MgTlH3 (Pm-3m) by DFT (LDA) → computed electronic band gap 0.69 eV